DFT results

Mo2V [I4/mmm]; HISS; electronic DOS in a window of about ±0.2 eV centered on the Fermi energy: 0.369 states/eV per atom; average band velocity magnitude at E_F: 8.335 10⁵ m/s
8H-silicon carbide, Sn replacing Si (Sn_Si) (site 4 of 4), 12.5% Sn doping; AM05; computed maximum bandgap in the neighbourhood of the Fermi energy: 0.403 eV; computed E_LUMO − E_HOMO: 0.403 eV; vs experiment: undoped SiC (8H, P63mc): band gap 2.86 eV (indirect, exciton gap)
Ga2Zn2Pt2Mg [R-3m], neutral H at an interstitial site (H_i), 28-atom supercell, referenced to the pure elements; DFT-r2SCAN; ΔE_f: 0.8 eV
La3CuSiS7 [P63]; DFT (LDA) (remark: doubtful: it includes the strain energy of another functional's geometry); formation enthalpy: -1.8 eV atom⁻¹
LaPdGa [P-6m2], Pt substituting for Pd, 16.7% Pt; DFT-PBEsol; electronic DOS in a window of about ±0.4 eV centered on the Fermi energy: 0.769 states/eV per atom
Ni6Rh3Co5Pt2 [C2]; DFT-r2SCAN; avg. distance from Co to its 12 NNs: 2.580 angstrom; avg. distance from Rh to its 12 NNs: 2.575 angstrom
Al4YMg [Immm], (100) surface plane, slab thickness = 6.7 Å; r2SCAN+rVV10; work function: 4.2 eV
CrAsTe [Pca2_1]; PET-OMat-S (machine-learned potential); average volume per atom: 22 Å³/atom
Cu3Ag5 [I4mm], (100) surface plane, slab thickness = 9.9 Å; DFT-r2SCAN; electronic DOS in a window of about ±0.2 eV centered on the Fermi energy: 0.286 states/eV per atom
ScVO3 [R3c]; DFT-PBEsol; average volume per atom: 11 Å³/atom
Ni5Sc4Ca [P4/mmm], (110) surface plane, slab thickness = 6.7 Å; DFT-r2SCAN; electronic DOS in a window of about ±0.2 eV centered on the Fermi energy: 0.654 states/eV per atom
disilicon carbide [I4_1/amd], N replacing C (N_C), 1/10 substitution; LDA+SOC; electronic DOS in a window of about ±0.4 eV centered on the Fermi energy: 0.277 states/eV per atom
SnSrS2 [Pmn2_1], (100) surface plane, slab thickness = 10.4 Å; HLE17; ionization potential (IP): 4.8 eV
Rb4CsI5 [Immm], (001) surface plane, slab thickness = 13.0 Å; DFT-r2SCAN; conduction band minimum below the vacuum level: 1.3 eV
Hf2Zr3C2N3 [I4/mmm]; PET-OMat-S (machine-learned potential); G_Hill: 157.1 GPa; Young's modulus (Voigt–Reuss–Hill average): 386.1 GPa; elastic stiffness coefficient c11: 441.1 GPa; elastic stiffness coefficient c12: 164.1 GPa; elastic stiffness coefficient c13: 108.5 GPa; elastic stiffness coefficient c33: 492.2 GPa
AlFeMnNb [F-43m]; DFT-r2SCAN; electronic DOS in a window of about ±0.2 eV centered on the Fermi energy: 0.789 states/eV per atom; average band velocity magnitude at E_F: 2.574 10⁵ m/s; spin polarization around the Fermi energy: -10.25 %; largest local magnetic moment (spin contribution): 2.930 μB
Cu3Au-type InPt3, Bi replacing Pt (Bi_Pt), 8.33% Bi doping; TM; electronic DOS in a window of about ±0.4 eV centered on the Fermi energy: 0.370 states/eV per atom
Ca2VO3 [Immm]; DFT-r2SCAN; largest local magnetic moment (spin contribution): 2.335 μB
RuTiSr2O6 [Fm-3m], neutral Ru vacancy (V_Ru), 40-atom supercell, referenced to the pure elements; SevenNet-0 (machine-learned potential); ΔE_f: 3.6 eV
Pt4Rh4Ru [I4/mmm], (100) surface plane, slab thickness = 8.2 Å; DFT-HSE06; computed band gap: 0.0 eV
Cd3MgSe2Te2 [Cmm2], P replacing Te (P_Te), 1/8 substitution; DFT-r2SCAN; lattice parameter along the a axis: 8.861 angstrom; length of lattice vector b: 8.867 angstrom; unit-cell edge length c: 6.263 angstrom; average distance from the dopant site to its 4 nearest neighbors: 2.504 angstrom; change in average atomic volume: -2.052 %
LaYInGa [P4mm]; optPBE-vdW (remark: doubtful: it includes the strain energy of another functional's geometry); formation enthalpy: -0.6 eV atom⁻¹
InPt2Sc [P4/mmm]; PET-MAD-S 1.6 (machine-learned potential) (remark: without LO-TO splitting); top zone-centre optical mode: 278 cm-1
GaZn3Au4Ba2 [P-4m2], neutral Zn vacancy (V_Zn) (4-fold site), 30-atom host supercell; mBEEF; electronic DOS in a window of about ±0.4 eV centered on the Fermi energy: 0.463 states/eV per atom